- PtSb15Si16Te48 in P1: r2SCAN+rVV10 crystal density 5.56 g/cm³, energy relative to competing phases 17 meV/atom, cohesive energy 3.20 eV atom⁻¹, total DOS at the Fermi energy 0.00 per eV per atom
- V7Sn in I4/mmm: DFT-PBEsol crystal density 7.10 g/cm³, energy relative to competing phases 24 meV/atom, total DOS at the Fermi energy 1.45 per eV per atom
- Hg8Bi in P-1: r2SCAN+rVV10 crystal density 12.67 g/cm³, cohesive energy 0.92 eV atom⁻¹, total DOS at the Fermi energy 0.32 per eV per atom
- Ag2MgO4 in I41/amd: r2SCAN+U+rVV10 crystal density 5.49 g/cm³, energy relative to competing phases 139 meV/atom
- CePt2Au3 in Imm2: DFT (r2SCAN) crystal density 16.20 g/cm³, energy relative to competing phases -9 meV/atom, cohesive energy 4.94 eV atom⁻¹, total DOS at the Fermi energy 0.38 per eV per atom
- ScSbS3 in R3m: r2SCAN+D4 crystal density 3.83 g/cm³, energy relative to competing phases 81 meV/atom
- Hf4Bi3Te in Pmmn: DFT (r2SCAN) crystal density 11.29 g/cm³, energy relative to competing phases -15 meV/atom, cohesive energy 4.73 eV atom⁻¹, total DOS at the Fermi energy 0.42 per eV per atom
- BaMg2Ag9 in I4_1/amd: DFT (r2SCAN) crystal density 7.85 g/cm³, energy relative to competing phases 32 meV/atom, cohesive energy 2.74 eV atom⁻¹, total DOS at the Fermi energy 0.38 per eV per atom
- Zr35Ti36FeAl36 in R-3m: DFT (r2SCAN) crystal density 4.96 g/cm³, energy relative to competing phases 49 meV/atom, cohesive energy 5.00 eV atom⁻¹, total DOS at the Fermi energy 0.90 per eV per atom
- Sc4ZrV23Ge24 in C2: DFT (r2SCAN) crystal density 6.65 g/cm³, energy relative to competing phases 46 meV/atom, cohesive energy 4.73 eV atom⁻¹, total DOS at the Fermi energy 0.24 per eV per atom
- orthorhombic strontium metaplumbate, no spin: DFT (r2SCAN) crystal density 7.71 g/cm³, cohesive energy 4.56 eV atom⁻¹; vs experiment: SrPbO3 (orthorhombic distorted perovskite, Pnma): density 7.79 g/cm³
- Zn4SeS3 in P-43m: DFT (r2SCAN) crystal density 4.46 g/cm³, energy relative to competing phases 8 meV/atom, cohesive energy 3.10 eV atom⁻¹
- rocksalt baria: DFT (r2SCAN) crystal density 5.97 g/cm³, cohesive energy 5.19 eV atom⁻¹; vs experiment: density 6.001 g/cm³ (rock salt, 296 K, X-ray density), cohesive energy 5.12 eV per atom (atomization enthalpy at 298 K, from measured heats, thermochemical cycle)
- Rh2SnBi in P-6m2: DFT (r2SCAN) crystal density 11.07 g/cm³, energy relative to competing phases 17 meV/atom, cohesive energy 4.44 eV atom⁻¹, total DOS at the Fermi energy 0.45 per eV per atom
- rocksalt cadmium(II) telluride in Fm-3m: r2SCAN+rVV10 crystal density 7.20 g/cm³, energy relative to competing phases 125 meV/atom, cohesive energy 2.29 eV atom⁻¹, total DOS at the Fermi energy 0.43 per eV per atom; vs experiment: CdTe (ZnS type, F-43m): cohesive energy 99 kcal/mol (atomization enthalpy at 298 K, thermochemical cycle); CdTe (cubic, F-43m): density 5.87 g/cm³ (300 K)
- LiH5C3O4 in P2_1/c: rev-vdW-DF2 crystal density 1.65 g/cm³, energy relative to competing phases 131 meV/atom